Computed values

At the r2SCAN+U level, the (0 0 1) face of Co2Na7RbO6 [C2/m, No. 12] (terminated by a half-occupied layer of Rb over NaO) shows a vertical relaxation of surface rubidium (negative towards the centre of the slab) of -0.22 Å. According to r²SCAN, the (110) surface of V3Te4 [C2/m] (ending in Te over V and Te) has a vertical relaxation of surface tellurium (negative towards the centre of the slab) of 0.09 Å. According to r²SCAN, the (01-12) face of BiLuO2 [R-3m, No. 166] (terminated by O over LuBi) has a vertical relaxation of surface oxygen (negative towards the centre of the slab) of -0.21 Å. At the r²SCAN level, the (0 1 0) face of β-ZrSi [Cmcm, No. 63] (terminated by Si over Zr) shows a vertical relaxation of surface silicon (negative towards the centre of the slab) of -0.06 Å.